First-principles data

r²SCAN+rVV10 run on bare monoclinic ZrO2(-111), Hf atom (bonded to 3 N and 5 C, and to 2 O of the surface) of intact adsorbed HfCp(NMe2)3, coverage 0.75 per nm² finished: min. Hf-N bond distance = 2.12 Å, largest bond length d(Hf–N) = 2.37 Å, min. Hf-C bond distance = 2.57 Å, largest bond length d(Hf–C) = 2.62 Å, shortest adsorbate–surface Hf–O distance = 2.17 Å, d_max(Hf–O) to the surface = 2.40 Å
DFT-r2SCAN run on amorphous phase of In-Ga-Zn-O with 3:1:2 cation stoichiometry, O atom (bonded to 1 In, 1 Ga and 1 Zn; to 1 In, 1 Ga and 2 Zn without the defect; 3.50 Å from the defect) at interstitial H (charge -1; as a hydroxyl; nearest metals Zn at 2.5 Å, Ga at 2.9 Å, In at 2.9 Å, Ga at 2.9 Å and In at 3.0 Å) (remark: not checked against measurements; a learned potential made the glass; it may ionize in a larger cell; metals trap two of the electrons, and in HSE06 such forms are almost never as stable as charge +1; without the cell's charged background, about 0.2 eV higher per unit of positive charge; with the core hole its sign may differ) finished: ΔE_B(O 1s, initial state) with respect to the pristine-film O average = 0.12 eV, initial-state chemical shift of the O 1s XPS binding energy from the same atom's defect-free value = 0.34 eV